* divanadium nitride (V₂N) (space group P3̄1m), interstitial O diffusion, rate-limiting saddle for three-dimensional diffusion, O bonded to 6 V, with host N atoms pushed off their ideal sites: r²SCAN energy quantum of the softest of the three localised oxygen vibrations with the host held fixed 59 meV, O LVM energy (middle of 3 modes, fixed host) 63 meV, highest of the three localised-mode energies of oxygen (frozen host) 76 meV
* a-InGaZnO (In:Ga:Zn = 4:1:1), hydroxyl's O at interstitial H (charge +1): LAK on r2SCAN geometries (remark: such values missed their lab check; a learned potential made the glass; some sites aren't minima in HSE06; some sites include a lasting rearrangement of the glass) mean absolute ¹⁷O NQCC (C_Q) for the 6 sites with a first coordination shell of 2 In and 1 Zn 4.76 MHz, average absolute quadrupolar coupling constant C_Q of O-17, 11 sites bonded to 3 In 5.59 MHz
* a-InGaZnO (In:Ga:Zn = 10:1:1), Ga atom (neighbours O at 1.92, 1.95, 1.99 and 2.00 Å; H at 1.63 Å; nearest metal In at 3.23 Å; 1.63 Å from the defect) at interstitial H (charge -1; as H on metal; nearest metals Ga at 1.6 Å, In at 2.9 Å, In at 3.1 Å, Zn at 3.2 Å and In at 3.3 Å): LAK on r2SCAN geometries (remark: such values missed their lab check; a learned potential made the glass; the structure isn't a minimum in HSE06; usually not the lowest form at this charge) NQCC C_Q for Ga-71 -20.9 MHz, asymmetry parameter η of the electric field gradient tensor 0.45
* o-hafnia (space group Pca2₁), nearest-neighbor Si_Hf–V_O pair, charge -1, spin 1/2, on the O site with 3 Hf at a mean 2.10 Å, about C1 symmetry, nucleus: O with 3 Hf at 2.02 to 2.09 Å, 3.05 Å from the atom with the most spin: DD-PBE0 on HSE06 geometries (remark: the electron may be partly the host's own) ¹⁷O A_iso -13.0 MHz, ¹⁷O dipolar hyperfine coupling T (A∥ = a_iso + 2T) -1.47 MHz, integrated spin magnetization in the atom's Voronoi volume 0.024 electrons
* amorphous Ga-Zn mixed oxide with a molar Ga-to-Zn ratio of 5:1, O atom (bonded to 3 Ga; 3.89 Å from the defect) at an O vacancy (charge +2; the missing O was bonded to 3 Ga; nearest metals Ga at 1.5 Å, Ga at 2.0 Å, Ga at 2.8 Å, Ga at 3.0 Å and Ga at 3.4 Å): r²SCAN (remark: not checked against measurements; a learned potential made the glass; without the cell's charged background, about 0.2 eV higher per unit of positive charge; with the core hole its sign may differ) initial-state O 1s binding energy relative to the average for oxygen in the defect-free film 0.25 eV, initial-state O 1s core-level binding energy shift relative to the same atom in the defect-free structure 0.52 eV
* NH2 adsorbed on Si/Ti-terminated Ti5Si3(0001): rev-vdW-DF2 (remark: the program warned about an electronic state) total net Bader charge summed over the adsorbate atoms -0.68 e, change in work function due to adsorption of one adsorbate per 1.44 nm² -0.27 eV, highest adsorbate normal-mode frequency (harmonic approximation) 3227 cm-1
* indium(III) nitride (InN), vanadium at the In position, direction-averaged, defect charge +2, carrier-phonon scattering not included: HSE06 (partly with r2SCAN force constants) + T-matrix and Boltzmann transport (remark: the same calculation in r2SCAN missed its lab check on dopants that give free carriers; the defect's scattering is probably a little low; the change in the bonds probably reaches beyond the atoms calculated; from a small supercell, whose images affect the defect strongly) lattice thermal conductivity at room temperature for a defect concentration of 1 × 10¹⁷ cm⁻³ 132 W/m·K, lattice thermal conductivity κ_L (300 K, 1e18 defects/cm³) 128 W/m·K, lattice heat conductivity for 1 × 10¹⁹ defects per cubic centimeter at room temperature 108 W/m·K, phonon thermal conductivity at room temperature and a defect density of 1 × 10²⁰ cm⁻³ 63.8 W/m·K, lattice part of the thermal conductivity at room temperature with 1 × 10²¹ defects per cm³ 25.9 W/m·K
* tantalum disilicide (TaSi₂) (space group P6₂22), freestanding 1.09-nm-thick (0001)-oriented thin film, 5-atomic-layer-thick film: PBEsol on rescaled r2SCAN geometries density of states at the Fermi level 0.755 states/(eV atom)